Simulation summary

[PBE+U] Eu3ReC7 [Cmcm]: E_form = 0.36 eV per atom
[SevenNet-0 (machine-learned potential)] Ge2ZrTiO6 [Fm-3m]: frequency of the lowest Γ-point optical mode (negative values denote imaginary frequencies) = -295.6 cm^-1
[PBE] Ce3HfO8 [P4/mmm], under 1.5 GPa: length of lattice vector a = 3.776 Å, length of lattice vector c = 10.75 Å, crystal density = 7.872 g/cc, average nearest-neighbor distance = 2.302 Å, d_min(O–first shell) = 2.254 Å, d_max from O to its first coordination shell = 2.766 Å
[PET-OMAD-S (machine-learned potential)] CaAl2Si2-type BaCd2As2 [P-3m1]: E_form = -0.62 eV per atom
[SevenNet-l3i5 (machine-learned potential)] Hf2Zr2TiSe10 [R-3m] (remark: doubtful: it relaxed to a cell whose proportions differ from the given one's by over 8%; without LO-TO splitting): highest optical phonon frequency at Γ = 271 cm^-1
[PBE] NiAg3 [Pnnm]: crystal density = 9.882 g/cc, average nearest-neighbor distance = 2.742 Å, length of lattice vector a = 4.841 Å, lattice parameter b = 9.275 Å, length of lattice vector c = 2.861 Å, average distance from the Ni site to its 12 nearest neighbors = 2.820 Å
[PBE] CoNiSn2 [P-3m1]: frequency of the lowest Γ-point optical mode (negative values denote imaginary frequencies) = 133.4 cm^-1
[PBE] TbCo6Al6 [Immm] (remark: 4f levels left out): calculated band gap on the k-point mesh, which may exceed the true gap (0 if below 0.1 eV) = 0.00 eV